DFT results

Compound  Space group  System  Theory  Remark  Result
hexagonal molybdenum monophosphide (MoP)  P-6m2, hexagonal  dissolved In, rich limits set by the pure elements or spontaneous vacancies, ignoring other compounds  PBEsol on r2SCAN geometries  not checked against measurements  equilibrium activation energy for diffusion by the interstitial mechanism, relative to its most stable site (Mo-rich limit) 7.89 eV; equilibrium activation energy for diffusion by the interstitial mechanism, relative to its most stable site (P-rich limit) 7.22 eV
cubic ordered In0.75Al0.25As  P-43m, cubic  Gd_{Al} center, an ordered alloy  r2SCAN+rVV10  -  gadolinium Bader net charge at a total defect charge of 0 1.69 e
Ge(100)-(2×1), with one H on each dimer atom  -  etch step (*Ge)Ge(OH)3 + HF(g) → *GeH + GeF(OH)3(g) (HF breaking the last Ge-Ge back bond; once the site has reacted with 2 H2O), 1.28 nm² cell  transition-state theory on r2SCAN+rVV10  this method missed its lab check on barriers  log₁₀ of the barrier-crossing rate (s⁻¹ per free site) from the gas phase at 25 °C and 1 Torr -17.3; log₁₀ of the barrier-crossing rate (s⁻¹ per free site) from the gas phase at 250 °C and 1 Torr -8.8; log₁₀ of the barrier-crossing rate (s⁻¹ per free site) from the gas phase at 600 °C and 1 Torr -4.1; log₁₀ of the surface reaction rate constant k (s⁻¹) from the adsorbed state at 25 °C -16.6; log₁₀ of the surface reaction rate constant k (s⁻¹) from the adsorbed state at 250 °C -4.0; log₁₀ of the surface reaction rate constant k (s⁻¹) from the adsorbed state at 600 °C 2.8
amorphous 2:1:3 indium-gallium-zinc oxide  -  O atom (bonded to 2 Ga and 1 Zn; 3.45 Å from the defect) at an O vacancy (charge 0; the missing O was bonded to 2 In, 1 Ga and 1 Zn; nearest metals In at 1.7 Å, Zn at 1.9 Å, Ga at 2.1 Å, In at 2.7 Å and Zn at 3.7 Å)  LAK on r2SCAN geometries  such values missed their lab check; a learned potential made the glass  nuclear quadrupole coupling constant C_Q of ¹⁷O -3.75 MHz